Simulation summary

HSE06 run on Ba₂AuSb, (110) slab, ≈12-Å-thick layer, indices in the ordered crystal's lattice basis finished: calculated E_g^dir = 0.968 eV